With PBEsol on r2SCAN geometries, we obtain for Ta$_{i}$ migration in V$_2$AlC [No. 194] (remark: not checked against measurements) a migration barrier (within the (001) plane) of 1.66 eV, a upper bound on the migration barrier (in all three dimensions) of 5.26 eV and a solution energy at the highest saddle (against bulk Ta) of 5.91 eV.

Calculations on C$_{i}$ migration in GaP (path: the lowest for long-range travel, charge +2) with r2SCAN meta-GGA (remark: not checked against measurements) yield a migration barrier of 1.23 eV, a migration volume (positive if pressure raises the barrier) of 4.1 Å³, a slope of the migration barrier with tensile biaxial strain in the (001) plane (minimum over orientations) of -74 meV/%, a slope of the migration barrier with tensile biaxial strain in the (001) plane (maximum over orientations) of 71 meV/%, a slope of the migration barrier with tensile strain under uniaxial stress along [110] (minimum over orientations) of -70 meV/% and a slope of the migration barrier with tensile strain under uniaxial stress along [110] (maximum over orientations) of 62 meV/%.

Calculations on Fe migration by the vacancy mechanism in Os [P63/mmc] (on Os's site, paired with a vacancy of Os) with optB86b-vdW on r2SCAN geometries (remark: not checked against measurements) yield a migration barrier (within the (001) plane) of 2.69 eV, a upper bound on the migration barrier (in all three dimensions) of 2.77 eV, a top of the highest hop in which the guest moves (above the lowest guest-vacancy pair) of 1.70 eV and a solute-vacancy binding energy (positive if they attract) of -0.04 eV.

With optB86b-vdW on r2SCAN geometries, we obtain for vacancy-assisted antimony migration in Rh [No. 225] (replacing rhodium, with a rhodium-site vacancy as its partner) (remark: not checked against measurements) a migration barrier (in all three dimensions) of 1.97 eV, a top of the highest hop in which the guest moves (above the lowest guest-vacancy pair) of 0.85 eV and a solute-vacancy binding energy (positive if they attract) of 0.49 eV.

With PBEsol on r2SCAN geometries, we obtain for Ge migration by the interstitial mechanism in RhSi [Pnma] (axes b < a < c) (remark: not checked against measurements) a migration barrier (along [010]) of 0.98 eV, a migration barrier (within the (100) plane) of 1.30 eV, a migration barrier (in all three dimensions) of 1.92 eV, a solution energy at the highest saddle (against bulk Ge) of 3.91 eV, an energy of the true interstitial above the lowest form, where it takes a host atom's site of 0.98 eV and a migration barrier as a true interstitial, never resting on a host atom's site of 0.92 eV.

Calculations on vacancy-assisted zinc migration in NbB$_2$ [No. 191] (replacing niobium, with a niobium-site vacancy as its partner) with optB86b-vdW on r2SCAN geometries (remark: not checked against measurements; an upper bound; activation energies built on it missed their lab check) yield a migration barrier (within the (001) plane) of 5.20 eV and a top of the highest hop in which the guest moves (above the lowest guest-vacancy pair) of 0.12 eV.

Calculations on diffusion of the pair of substitutional Sb and a vacancy on Si sites in bulk tetragonal WSi2 with RPBE (remark: the same calculation in r2SCAN missed its lab check) yield a migration barrier of 0.98 eV.

With DFT (PBEsol), we obtain for Ni$_{i}$ migration in InP (path: the lowest for long-range travel, charge 0) a migration barrier of 0.65 eV.

With HSE06 hybrid DFT, we obtain for Fe$_{i}$ migration in ZrSiO$_4$ [No. 141] (path: the lowest for long-range travel along one line, charge +3) (remark: not checked against measurements) a migration barrier of 0.37 eV and a migration volume (positive if pressure raises the barrier) of 1.1 Å³.

With RPBE on r2SCAN geometries, we obtain for Li migration by the vacancy mechanism in Nb [Im-3m] (on Nb's site, paired with a vacancy of Nb) (remark: not checked against measurements) a migration barrier (in all three dimensions) of 0.60 eV, a top of the highest hop in which the guest moves (above the lowest guest-vacancy pair) of 0.30 eV and a solute-vacancy binding energy (positive if they attract) of 0.21 eV.

With HSE06 hybrid DFT, we obtain for S$_{i}$ migration in theta-Al$_2$O$_3$ (path: the lowest for long-range travel along one line, charge -2) (remark: not checked against measurements) a migration barrier of 1.73 eV, a migration volume (positive if pressure raises the barrier) of 1.9 Å³, a slope of the migration barrier with tensile biaxial strain in the (001) plane of -203 meV/% and a slope of the migration barrier with tensile strain under uniaxial stress along [100] of -179 meV/%.

With RPBE on r2SCAN geometries, we obtain for vacancy-assisted copper migration in Ni$_3$Si [No. 221] (replacing nickel, with a nickel-site vacancy as its partner) (remark: not checked against measurements; an upper bound; activation energies built on it missed their lab check) a migration barrier (in all three dimensions) of 0.92 eV and a top of the highest hop in which the guest moves (above the lowest guest-vacancy pair) of 0.65 eV.

Calculations on diffusion of the interstitial Cl along the Σ7 (21-30) twin boundary in WC-type TaN with r2SCAN meta-GGA (remark: not checked against measurements) yield a migration barrier (along [0001]) of 3.00 eV.

Calculations on vacancy-assisted niobium migration in Ti$_2$CN [No. 141] (atomically ordered alloy, impurity substituting for titanium and paired with a vacant titanium site) with optB86b-vdW on r2SCAN geometries (remark: not checked against measurements; activation energies built on it missed their lab check) yield a migration barrier (along [100]) of 4.69 eV, a upper bound on the migration barrier (in all three dimensions) of 5.35 eV and a top of the highest hop in which the guest moves (above the lowest guest-vacancy pair) of 4.69 eV.

With RPBE, we obtain for diffusion of the substitutional Cl–V_Ir complex along the [1$\bar{1}$0]-axis Σ3 (112) symmetric tilt grain boundary of IrAl (CsCl type) (remark: not checked against measurements; a lower path may exist) a migration barrier (along [1-10]) of 4.64 eV.

Calculations on Fe migration by the interstitial mechanism in Ti2AlC [P63/mmc] with optB86b-vdW on r2SCAN geometries (remark: not checked against measurements) yield a migration barrier (within the (001) plane) of 0.37 eV, a upper bound on the migration barrier (in all three dimensions) of 4.57 eV and a solution energy at the highest saddle (against bulk Fe) of 1.59 eV.

Calculations on vacancy-assisted chromium migration in NiAl [No. 221] (replacing aluminum, with an aluminum-site vacancy as its partner) with RPBE on r2SCAN geometries (remark: not checked against measurements; activation energies built on it missed their lab check) yield a migration barrier (in all three dimensions) of 2.02 eV and a top of the highest hop in which the guest moves (above the lowest guest-vacancy pair) of 2.02 eV.

Calculations on Al$_{i}$ migration in c-BAs (path: the lowest for long-range travel, charge +3) with r2SCAN meta-GGA (remark: not checked against measurements) yield a migration barrier of 2.11 eV, a migration volume (positive if pressure raises the barrier) of 4.5 Å³, a slope of the migration barrier with tensile biaxial strain in the (001) plane of -60 meV/%, a slope of the migration barrier with tensile strain under uniaxial stress along [110] (minimum over orientations) of -59 meV/% and a slope of the migration barrier with tensile strain under uniaxial stress along [110] (maximum over orientations) of 0 meV/%.

Calculations on diffusion of the substitutional S–V_Al complex along the [1$\bar{1}$0]-axis Σ3 (112) symmetric tilt grain boundary of RuAl (CsCl type) with DFT (PBEsol) (remark: not checked against measurements; the defect's lowest form includes an antisite, and might come apart; a lower path may exist) yield a migration barrier (along [1-10]) of 2.62 eV and a migration barrier (along [11-1]) of 3.56 eV.

With RPBE on r2SCAN geometries, we obtain for vacancy-assisted potassium migration in WC [No. 187] (replacing tungsten, with a tungsten-site vacancy as its partner) (remark: not checked against measurements; activation energies built on it missed their lab check) a migration barrier (within the (001) plane) of 4.71 eV, a upper bound on the migration barrier (in all three dimensions) of 4.71 eV and a top of the highest hop in which the guest moves (above the lowest guest-vacancy pair) of 1.68 eV.

Calculations on diffusion of the pair of substitutional Mo and a vacancy on Si sites in bulk C54 TiSi2 with r2SCAN meta-GGA (remark: not checked against measurements) yield a migration barrier of 1.20 eV.

With r2SCAN meta-GGA, we obtain for vacancy-assisted iridium migration in RuTi [No. 221] (replacing ruthenium, with a ruthenium-site vacancy as its partner) (remark: not checked against measurements; an upper bound; activation energies built on it missed their lab check) a migration barrier (in all three dimensions) of 4.96 eV and a top of the highest hop in which the guest moves (above the lowest guest-vacancy pair) of 4.33 eV.

Calculations on vacancy-assisted scandium migration in Ru$_2$Al$_3$ [No. 139] (replacing ruthenium, with a ruthenium-site vacancy as its partner) with r2SCAN meta-GGA (remark: not checked against measurements; a structure wasn't relaxed in its final electronic state; an upper bound; activation energies built on it missed their lab check) yield a migration barrier (within the (001) plane) of 3.14 eV, a upper bound on the migration barrier (in all three dimensions) of 8.86 eV and a top of the highest hop in which the guest moves (above the lowest guest-vacancy pair) of 2.52 eV.

Calculations on diffusion of the Si vacancy along the coincidence interface of Si-terminated CoSi2(111) with Ti(0001) (near-coincidence match 7:12, rotated through 10.9°, Ti layer strained in plane by -2.2% and -2.2%) with r2SCAN meta-GGA (remark: this method missed its lab check; an idealized interface; metastable, as the host can rebuild around the defect; the host has moments that may be an artifact; not relaxed in its magnetic state; the interface was relaxed in a higher electronic state) yield a migration barrier (along [-101]) of 1.60 eV, a migration barrier (along [1-21]) of 1.60 eV, a migration barrier in the easiest direction minus the bulk's of -0.31 eV and a migration barrier in the easiest direction minus the bulk's, plus the segregation energy of -1.11 eV.